Computed values

| crystal | theory | remark | electron barrier [eV] | hole barrier [eV] |
|---|---|---|---|---|
| Pb/ZnTe(001) | r²SCAN with HSE06 band edges | this method failed a lab check: a barrier's change between two contacts on one III–V crystal; this method failed a lab check: a barrier's change between two nitrides or other such compounds on Si or Ge | 1.18 | 0.777 |
| Ag(110) [Fm-3m] contact to FeSi<sub>2</sub>(110) [Cmce], lattice match 3 | r²SCAN+rVV10 with HSE06 band edges | this method failed a lab check: a barrier's change between two metals on one substrate | 1.18 | 0.445 |
| AuGa2 on AlGaAs2(001) | r²SCAN with HSE06 band edges | this method failed a lab check: a barrier's change between two contacts on one III–V crystal; this method failed a lab check: a barrier's change between two nitrides or other such compounds on Si or Ge | 1.11 | 0.628 |
| ScPt(110) [Pm-3m] contact to PbTiO<sub>3</sub>(100) [P4mm] | r²SCAN+rVV10 with HSE06 band edges | this method failed a lab check: a barrier's change between two metals on one substrate | 0.281 | 2.58 |
| NbP(103) [I4<sub>1</sub>md] contact to In<sub>2</sub>Si<sub>2</sub>O<sub>7</sub>(110) [C2/m] | r²SCAN+rVV10 with HSE06 band edges | this method failed a lab check: a barrier's change between two metals on one substrate | 0.797 | 3.98 |
| Pnnm NiSb2(101) on P42/mnm GeO2(100) | r²SCAN+rVV10 with HSE06 band edges | this method failed a lab check: a barrier's change between two metals on one substrate | 0.245 | 3.50 |
| monolayer WSSe (Se side down) on Ti3C2Cl2 | r²SCAN+rVV10 with HSE06 band edges | this method failed a lab check: a barrier's change between two contacts, against spectra | 1.33 | 0.604 |
| Pm-3m HoMg(100) on Pa-3 RuSe2(100) | r²SCAN+rVV10 with HSE06 band edges | this method failed a lab check: a barrier's change between two metals on one substrate; 4f levels left out | -0.0547 | 1.28 |